{"formula": "LiCa2AlSe4", "sg": "I-4, tetragonal", "xc": "PBEsol", "harmonic mean of the directional hole effective masses [m0]": 1.728, "isotropic shear modulus μ (Hill approximation) [GPa]": 5.43, "isotropic Young's modulus in the Voigt–Reuss–Hill (VRH) scheme [GPa]": 15.26, "elastic modulus C11 [GPa]": 51.81, "elastic modulus C12 [GPa]": 33.26}
{"formula": "Sc2GeN", "sg": "P63/mmc", "xc": "vdW-DF2", "remark": "doubtful: it includes the strain energy of another functional's geometry", "enthalpy of formation [eV/atom]": -1.40}
{"formula": "Cu2MnGeS4", "sg": "I-42m", "case": "+2% biaxial strain in the (001) plane", "xc": "r2SCAN", "strain perpendicular to the (001) plane [%]": -2.559}
{"formula": "Zn2In2S5", "sg": "R3m, rhombohedral", "xc": "HSE06+D3", "computed direct gap E_g,dir [eV]": 1.034, "observed": "band gap = 2.65 eV (IIIa, 77 K, direct, E perpendicular to c, reflection)"}
{"formula": "RuPtNi4", "sg": "C2/m, monoclinic", "xc": "r2SCAN", "computed electronic band gap [eV]": 0.00}
{"formula": "CdZn3S4", "sg": "P-4m2", "xc": "MACE-MPA-0 (machine-learned potential)", "enthalpy of formation [eV/atom]": -0.76}
{"formula": "CdSn3O4", "sg": "I4mm, tetragonal", "xc": "MACE-MPA-0+D3(BJ) (machine-learned potential)", "atomic volume [Å3/atom]": 17.9}
{"formula": "Fe2Ir3", "sg": "C2/m, monoclinic", "case": "FM configuration", "xc": "PBEsol", "density of states within about 0.4 eV of the Fermi energy [states/eV per atom]": 1.134, "degree of spin polarisation around E_F [%]": 1.06, "largest atomic spin magnetic moment [μ_B]": 2.317}